First-principles data

Σ11 (110)/(-7 -7 12)[1-10] asymmetric tilt grain boundary in bcc W by r2SCAN + Landauer transport (remark: this method missed its lab check; may not be converged) -> specific resistance (resistance × area) 2.04 fΩ m², ⟨R⟩ for electrons impinging from the (110) grain 61.7 %, ⟨R⟩ for electrons impinging from the (-7 -7 12) grain 63.3 %, Landauer conductance per unit area 0.3071 ×10¹⁵ S/m²
4H-SiC, sulfur-for-silicon substitution, cubic-like Si lattice site (k), N↑ − N↓ = 0 at charge 0 and 1 at charge -1 (moments in μB), local-minimum but not lowest-energy structure at charge 0 by DD-r2SCAN -> mass-weighted atomic displacement between the relaxed 0 and -1 charge states 0.87 amu^½ Å, largest single-atom relaxation between charge states 0 and -1 0.12 Å
wz-Al0.75Sc0.25N with a cation-site Ga concentration of 8.33%, (0001) epitaxial film, biaxial strain of +2%, alloy modelled by one Al32Sc12Ga4N48 SQS, spatially uniform P reversal passing through hexagonal BN-like layers by DFT-LDA (remark: not checked against measurements) -> activation barrier for ferroelectric switching 140.7 meV per formula unit, energy of the switched state relative to the initial state, with the dopant sites unchanged 4.1 meV per formula unit
F_O substitutional defect in an Pt(111)/amorphous HfO2/Pt(111) metal-insulator-metal stack, in amorphous HfO2, 9.0 Å from the outermost electrode layer at interface 1, site with 4 Hf nearest neighbours, areal density 9.9×10¹³ cm⁻² by r2SCAN meta-GGA (remark: one site in one model; the charge is unsure) -> charge state at the electrode Fermi level 1 e